Calculated properties

Ir₃CoSb₄Te₄ (R3) by ωB97X => theoretical energy band gap 5.12 eV
YSc₂N₃ (Immm) by HSE06 => theoretical energy band gap 0.91 eV
CdCl2-type MgCl₂, [11̄00]–[112̄0] shear strain: +5.4% by PBEsol+D3(BJ) => lowest ω_opt(Γ) (< 0 if imaginary) 158.8 cm⁻¹
Sr4Te3 (R-3m), at 1 GPa by PBEsol (remark: without LO-TO splitting) => top zone-centre optical mode 155 cm⁻¹
SnTa₂ (P6₃/mmc), cell parameters taken from Ta₂Al by HSEsol+SOC => theoretical energy band gap 0.00 eV
Hf3SnSe6Te2 (P2/m) by r2SCAN+D3(BJ) => avg. NN distance at the Sn site (6 neighbors) 2.843 Å
Cd₂CaSr (Amm2), cell parameters taken from SrCaAg₂ by LDA => near-Fermi-level density of states (DOS, window half-width ≈ 0.2 eV) 0.882 states/eV per atom, Fermi velocity averaged over the Fermi surface 3.745 10⁵ m/s
Li₄Rb₂PSb (Pmm2) by PBEsol => bulk modulus K 20 GPa
WMoTi₄C₄ (Pm) by TPSS (remark: doubtful: it includes the strain energy of another functional's geometry) => energy of mixing ΔE_mix (reference states: Ti₂WC₂ and Ti₂MoC₂, both in space group R3m) -0.577 meV atom⁻¹
GaSrSb (P3m1) by PET-OMat-S+D3(BJ) (machine-learned potential) => ΔEf -0.64 eV/atom
Zn₂CdS₃ (Imm2) by vdW-DF3-opt2 => ΔEf -0.84 eV/atom
Sn₃Mn₄Sr₄Ge (I4mm) by MACE-MPA-0 (machine-learned potential) (remark: not the ground state) => mean atomic volume 26.8 Å³/atom
TiWSi₃C₅ (P3m1) by PBEsol => mean atomic volume 11.3 Å³/atom
TlAg₂NaCl₆ (R3) by r2SCAN (remark: doubtful) => hole effective mass mh* harmonically averaged over directions 2.052 m0
scheelite ZrGeO₄, (100) biaxial strain, ε = +1.6% by HSE06 => unit-cell parameter c 10.72 Å, density ρ 5.949 g/cc, mean NN distance 1.834 Å, shortest O–neighbor distance in the first coordination shell 1.772 Å, distance from oxygen to the furthest atom in its first coordination sphere 1.776 Å, εzz (z normal to the (100) plane) -1.216 %; vs experiment: unstrained ZrGeO4 (scheelite type, I41/a): a = 4.87, c = 10.57 Å
InGeS₃ (P3̄1m) by r2SCAN+D3(BJ) => average electron effective mass 0.23 m0
W2CoIr3 (R-3m), on the lattice of Nb2CoIr3 by MS-PBEl => theoretical energy band gap 0.00 eV
Ga₈P₃As₄Sb (Pm) by r2SCAN => average electron effective mass 0.08 m0
Si₄GeSn₃ (Cmm2), (001) biaxial strain, ε = +4.5% by HSE06 (remark: doubtful) => theoretical energy band gap 0.25 eV
HgAg₂GeS₃Te (Cm), (001) biaxial strain, ε = +1.5% by SevenNet-0 (machine-learned potential) => strain energy 0.992 meV atom⁻¹, average in-plane stress (tensile positive) 0.409 GPa
Al₂Ga₂PSb₃ (Pmm2) by PET-MAD-S 1.6 (machine-learned potential) => ΔEf -0.30 eV/atom
BaBi2O4 (C2/m), at 1.5 GPa by HSE06+D3(BJ) => mean atomic volume 17.5 Å³/atom
RhCo₅Nb₂ (I4/mmm) by PET-OMat-S (machine-learned potential) => vt (polycrystal) 3.503 km s⁻¹, elastic Debye temperature θD 497.7 K
Sn4GeTe5 (I4) by SOGGA11 (remark: doubtful: it includes the strain energy of another functional's geometry) => ΔEf -0.32 eV/atom
MgZrNi4 (F-43m) by LAK => near-Fermi-level density of states (DOS, window half-width ≈ 0.2 eV) 0.586 states/eV per atom
Al₂Ni₃PdHf₂ (P4̄m2) by PBEsol => near-Fermi-level density of states (DOS, window half-width ≈ 0.2 eV) 0.674 states/eV per atom
SnCd3SSe3 (R3m) by LAK => near-Fermi-level density of states (DOS, window half-width ≈ 0.2 eV) 0.079 states/eV per atom
Mg2SnSiO6 (C2/m) by PBEsol (remark: doubtful) => hole effective mass mh* harmonically averaged over directions 2.206 m0
Cu₂GeSSe₂ (Imm2) by r2SCAN => lowest ω_opt(Γ) (< 0 if imaginary) 53.21 cm⁻¹
Al₄Mo₂Sc (I4/mmm) by MS1 => near-Fermi-level density of states (DOS, window half-width ≈ 0.2 eV) 0.453 states/eV per atom
Rb₃OI (Pm3̄m) by SevenNet-0 (machine-learned potential) => longitudinal sound velocity vl (polycrystalline) 2.523 km s⁻¹, vt (polycrystal) 1.460 km s⁻¹, elastic Debye temperature θD 146.3 K
AgB (I4/mmm) by HSE06 (remark: without LO-TO splitting) => top zone-centre optical mode 1003 cm⁻¹